Cd₄MgS₂Te₃ (No. 160); PBEsol; volume per atom 30 Å³ per atom
W₄NbTa₂ (No. 8), Hf-on-Ta substitution (HfTa) (8-fold site), substitution level 1/8; PBEsol; DOS within ~0.4 eV of EF 0.692 states/eV per atom
TaSiTe (P4/nmm), I substituting for Te, 1 in 8; MACE-MPA-0 (machine-learned potential) (remark: doubtful: it includes the strain energy of another functional's geometry); substitutional energy 0.4 eV
WMgO₄ (No. 88); PBEsol; enthalpy of formation -2.4 eV atom⁻¹; vs lab value: WMgO4 (P2/c): formation enthalpy -1518.3 kJ/mol (298 K, drop solution calorimetry)
Rh₄Ir (No. 166), (101̄1) slab, 4.6 Å thick layer; HSE06; WF 5.2 eV
ScIn3GaN5 (R3m), (11-20) surface, 6.9 Å film; HISS (remark: doubtful: it includes the strain energy of another functional's geometry); surface formation energy 1.6 J/m^2
AlRh₂Ta (No. 139); r²SCAN; unit-cell edge length a 4.056 Å; unit-cell edge length c 7.177 Å; density ρ 11.64 g/cc; mean nearest-neighbor separation 2.708 Å; smallest interatomic separation 2.708 Å
L12 Rh₃Sc; r²SCAN; DOS within ~0.2 eV of EF 0.807 states/eV per atom; Fermi-surface average of vF 4.382 10⁵ m/s
La₅Ca₃Se₈ (No. 166); WC; DOS within ~0.4 eV of EF 0.476 states/eV per atom
GaIn₃Se₄ (No. 6); SevenNet-0+D3(BJ) (machine-learned potential); arithmetic mean of the Voigt and Reuss shear moduli 12.99 GPa; E_Hill 34.32 GPa; Poisson's ratio νH in the Hill approximation 0.321
Ag₂Pd₆Pt (No. 12), (100) slab, 4.1 Å thick layer; HSE06; DOS within ~0.2 eV of EF 0.620 states/eV per atom
clinopyroxene MnGeO₃, (001) slab, 7.7 Å thick layer; PBEsol (remark: not the ground state); magnetic moment 1.0 μB per atom
4H-NbSe₂ (No. 187), Br-on-Se substitution (BrSe) (site 1 of 4), substitution level 1/24; r2SCAN+D3(BJ); unit-cell edge length a 3.457 Å; unit-cell edge length c 25.41 Å; average distance from the dopant site to its 3 nearest neighbors 2.681 Å; change in cell volume per atom 0.680 %
tetragonal NbYO₄ (No. 88), (101) slab, 4.7 Å thick layer; vdW-DF2; E_vac − E_CBM 2.6 eV
MnCs₂I₆ (No. 225); MS0; largest on-site spin moment 3.333 μ_B
CuSr₂O₃ (No. 71), Sb-on-Cu substitution (SbCu), substitution level 1/5; BEEF-vdW (remark: doubtful: it includes the strain energy of another functional's geometry); substitutional energy -0.1 eV
Y2AuCu4Ga3 (P-4m2), neutral Cu vacancy (site 1 of 3), 30-atom cell; HSE06; DOS within ~0.4 eV of EF 0.449 states/eV per atom
Zn₃Mg₂STe₄ (No. 160); r²SCAN; calculated Eg 1.8 eV
FeNaH₃ (No. 194); PET-OMat-S (machine-learned potential); arithmetic mean of the Voigt and Reuss shear moduli 16.80 GPa; E_Hill 43.15 GPa; elastic stiffness c11 46.22 GPa; elastic stiffness c12 17.91 GPa; elastic stiffness c13 -2.13 GPa; elastic stiffness c33 230.1 GPa
Hf2TiGeO8 (P2/m), Nb substituting for Hf, 1 in 4; r²SCAN; unit-cell edge length a 4.671 Å; unit-cell parameter b 3.060 Å; unit-cell edge length c 9.351 Å; average distance from the dopant site to its 6 nearest neighbors 2.026 Å; change in cell volume per atom -0.643 %
NiGe (P6/mmm), (10-10) surface, 10.0 Å film; WC (remark: doubtful: it includes the strain energy of another functional's geometry); surface formation energy 1.6 J/m^2
AlGaMn (No. 131), neutral vacancy on the Mn sublattice (VMn), relative to the pure elements, supercell of 24 atoms; PET-OMat-S (machine-learned potential); formation energy E_f 1.3 eV
CsCl-type AlRh, Ge-on-Rh substitution (GeRh), substitution level 1/32; r2SCAN+rVV10+SOC; DOS within ~0.4 eV of EF 0.305 states/eV per atom
Al₄Ni₂MoTi (No. 25); r²SCAN; DOS within ~0.4 eV of EF 0.623 states/eV per atom